DFT results

Within HSE06 on r²SCAN geometries, interstitial Ag at the full screw dislocation core in Si [Fd-3m] (Burgers vector 1/2⟨110⟩, line along ⟨110⟩, core structure: glide set, reconstructed with a double period, one defect per 15.4 Å of line) (remark: the same calculation in r2SCAN missed its lab check; the clean core has a lower form, which was corrected for) is found to have a binding energy to the dislocation (positive = attractive) at a Fermi level 0.22 eV above the VBM of 1.44 eV and a binding energy to the dislocation (positive = attractive) at a Fermi level 0.95 eV above the VBM of 1.45 eV.

Within DFT-r2SCAN, interstitial N at the C core of the basal 90° Shockley partial in SiC [P63mc] (4H polytype, Burgers vector 1/3⟨1-100⟩, line along ⟨11-20⟩, glide plane (0001), core structure: glide set, with the double-period reconstruction, one defect per 12.3 Å of line) (remark: this method missed its lab check in Si) is found to have a segregation energy to the dislocation for charge state 0, sign chosen so that positive means attraction of 4.20 eV, a segregation energy to the dislocation for charge state +1, sign chosen so that positive means attraction of 4.60 eV and a segregation energy to the dislocation for charge state -1, sign chosen so that positive means attraction of 3.81 eV.